Computed values

formula & space group & system & method & result \\
\hline
tantalum molybdenum carbide (Ta$_{2}$Mo$_{2}$C$_{3}$) & C2/m & - & r2SCAN meta-GGA & total magnetic moment per atom 0.0 μB per atom \\
calcium yttrium osmium oxide (Ca$_{7}$Y$_{5}$Os$_{4}$O$_{24}$) & P1 & - & r2SCANh & density 6.09 g cm⁻³ \\
cesium lithium copper telluride (Cs$_{8}$Li$_{5}$Cu$_{3}$Te$_{8}$) & P$\bar{4}$m2 & - & HSE06+D3 & calculated band gap 2.1 eV \\
thallium cadmium telluride (Tl$_{2}$CdTe$_{4}$) & I$\bar{4}$ & (121)-oriented surface & r2SCAN+rVV10 & surface formation energy 0.4 J m-2 \\
Ca7La16BeSn8O48 & P1 & - & a learned potential, on a structure that the potential relaxed and DFT didn't & mean atomic volume of the structure optimised with a machine-learned potential and not with DFT 14.08 A^3/atom; E$_{f}$ (MLIP energy and geometry, not DFT-relaxed) -3.160 eV atom⁻¹; MLP-predicted formation energy with respect to competing phases for a structure relaxed by the MLP only, without DFT 53 meV atom⁻¹ \\
thorium cadmium arsenide (ThCdAs$_{2}$) & P3m1 & - & r2SCAN+rVV10 & modulus of rigidity 17 GPa; E-modulus 46 GPa \\
TlCl3 & Pnnm & - & G0W0 from r2SCAN & calculated G0W0 band gap 2.94 eV \\
indium aluminum sulfide (InAlS$_{3}$) & Cc & - & HSE06 hybrid DFT & calculated direct band gap 2.82 eV; density 3.16 g cm⁻³; E$_{compound}$ − E$_{competing}$ phases 35 meV atom⁻¹ \\
LiBaSrMg$_{2}$AlN$_{4}$(101) & P2$_{1}$/m & - & r2SCAN meta-GGA & surface formation energy 0.8 J m-2 \\
strontium oxide (SrO$_{2}$) & I4/mmm & - & r2SCAN+rVV10 & calculated band gap 3.4 eV \\
Co$_{4}$PdGa$_{2}$Al$_{3}$ intermetallic & P4/mmm & V$_{\mathrm{Ga}}^{0}$, in the gallium-rich limit & r2SCAN meta-GGA & E$_{f}$ 1.3 eV \\
AgAl2O4 & P2/m & - & r2SCAN meta-GGA & calculated band gap 0.5 eV \\
Ba$_{2}$CaO$_{2}$Br$_{2}$ & I4/mmm & - & r2SCAN+U ΔSCF, scaled to measurement & estimated E$_{abs}$ (Ce³⁺, lowest 4f→5d) 2.48 eV \\
tetragonal BiOI & P4/nmm & (001) surface & r2SCAN+rVV10 & ionization potential 6.6 eV \\
lithium zinc nitride (Li$_{5}$Zn$_{2}$N$_{3}$) & R$\bar{3}$m & - & r2SCAN meta-GGA & modulus of rigidity 59 GPa; E-modulus 144 GPa \\
tantalum niobium boride (TaNb$_{2}$B$_{4}$) & Immm & - & r2SCAN meta-GGA & heat of formation -0.8 eV atom⁻¹ \\